[transition-state theory on optB88-vdW//r²SCAN+rVV10] bare TiN(100), reaction Hf(MeCp)2Me2 → C14H19Hf* + H* (by C-H scission, on the surface's metal atoms; Hf(MeCp)2Me2 = dimethylbis(methylcyclopentadienyl)hafnium), 1.78 nm² cell, gas at 10 Pa (remark: r2SCAN+rVV10 missed its lab check on sticking probabilities; other bonds change too): log10 of the back-reaction rate constant in s⁻¹ at 250 °C = 2.8
[transition-state theory on optB88-vdW//r²SCAN+rVV10] amorphous HfO2 with 6.7 OH per nm², reaction O-H* + Hf(OiPr)4 → O-Hf(OiPr)3* + iPrOH (Hf(OiPr)4 = tetraisopropoxohafnium) at a full inhibitor layer of (dimethylamino)trimethylsilane (bound by SiMe3(NMe2) + H* → SiC3H9* + C2H7N; 2.5 per nm²), 1.19 nm² cell, gas at 10 Pa (remark: not checked against measurements; a surface atom is drawn up, over an unknown barrier; from a constrained structure, not a true saddle; one patch of a glass that a learned potential made; the top may be a constrained point on the way into the layer; with estimated vibrations): log10 of the back-reaction rate constant in s⁻¹ at 250 °C = 10.4, log10 of the probability of reaction per gas-surface collision at 250 °C = -6.4
[transition-state theory on r²SCAN+rVV10] clean (110) surface of tungsten, reaction MoO2Cl2 → MoOCl2* + O* at a full inhibitor layer of ethanol (bound by EtOH → C2H5O* + ½ H2; 6.7 per nm²), less one molecule per cell,, 1.48 nm² cell, gas at 10 Pa (remark: not checked against measurements; from a constrained structure, not a true saddle; other bonds change too; the reference layer relaxed to a lower form; the top may be a constrained point on the way into the layer; the top of the way in, as none of the reaction's own was located; with estimated vibrations): log10 of the back-reaction rate constant in s⁻¹ at 400 °C = -11.2